Computed values

| compound | case | functional | remark | result |
|---|---|---|---|---|
| clean copper (111) surface | ordered monolayer of the phosphonic acid C11H25O3P (R-PO(OH)2 → RPO3H* + ½ H2, R = undecyl), 3.64 molecules/nm², 1 per cell | BEEF-vdW on rev-vdW-DF2 geometries | not checked against measurements | energy of reaction per attached molecule starting from the unfunctionalised substrate and the gas (negative if downhill) -1.42 eV; work function of the unfunctionalized surface 4.99 eV |
| α-Al2O3 (surface orientation (0001), no adsorbates) | ordered monolayer of the carboxylic acid C13H23F3O2 (R-COOH → RCOO* + H*, R = 12,12,12-trifluorododecyl, H* on a surface anion), 3.83 molecules/nm², 3 per cell | rev-vdW-DF2 | not checked against measurements; includes a rearrangement of the surface; a surface atom has sunk, which raises the work function, and another form may be as low | energy of reaction per attached molecule starting from the unfunctionalised substrate and the gas (negative if downhill) -3.34 eV; reaction energy per unit area relative to the uncoated surface and gas-phase molecules (negative = favorable) -12.8 eV/nm² |